DFT results

Within PBE0@PBE, Li6SiMoO8 (Pm, No. 6) (biaxially strained by +3% in the (001) plane) is found to have a calculated energy gap of 5.41 eV.